{"formula": "VMo3S8", "sg": "P63/mmc, hexagonal", "xc": "GFN1-xTB (tight binding)", "remark": "doubtful: it relaxed to a cell whose proportions differ from the given one's by over 8%", "calculated band gap [eV]": 0.00}
{"formula": "Fe9PdCo2", "sg": "P4/mmm, tetragonal", "xc": "PBEsol+DMFT", "calculated band gap [eV]": 0.00}
{"formula": "CdGe2Br6", "sg": "C2/m, monoclinic", "xc": "rev-vdW-DF2", "calculated band gap [eV]": 2.45}
{"formula": "Ga2MgSr2As4", "sg": "C2/m, monoclinic", "case": "under +4.5% shear between [100] and [010]", "xc": "r²SCAN", "calculated band gap [eV]": 0.00}
{"formula": "PtTaS4", "sg": "P2/m, monoclinic", "case": "P = 0.5 GPa", "xc": "r²SCAN", "calculated band gap [eV]": 0.00}
{"formula": "PtSnO4", "sg": "Cmmm, orthorhombic", "case": "-0.75% (100) biaxial strain", "xc": "rev-vdW-DF2", "calculated band gap [eV]": 0.00}
{"formula": "ordered CdS0.5Te0.5", "sg": "R3m, rhombohedral", "case": "R3m atomic arrangement with 50% mixed pairs", "xc": "HSE", "calculated band gap [eV]": 0.92}
{"formula": "TaSi3CGe3", "sg": "P3m1", "xc": "SCAN+rVV10", "calculated band gap [eV]": 0.00}
{"formula": "BaW7O9", "sg": "P4/mmm", "xc": "r²SCAN", "calculated band gap [eV]": 0.00}
{"formula": "WYN3", "sg": "R3c, rhombohedral", "xc": "DD-RSH-CAM", "calculated band gap [eV]": 2.32}
{"formula": "Sn3Ti5", "sg": "P63/mcm, hexagonal", "xc": "TPSS", "calculated band gap [eV]": 0.00}
{"formula": "CuSr2O2I", "sg": "R-3m, rhombohedral", "case": "-0.8% (0001) biaxial strain", "xc": "r²SCAN+D4", "calculated band gap [eV]": 2.82}